First-principles data

With r2SCAN+rVV10, we obtain for an isolated Al adatom at an Ni-alloyed B-type step edge on Al(111) (Ni in alternate edge sites) (remark: this method missed its lab check on barriers; the adatom is metastable, as it's lower once it enters or rearranges the surface; the clean slab's structure differs between functionals; the added element's arrangement is assumed) an activation energy for adatom hopping along the foot of the step of 0.673 eV.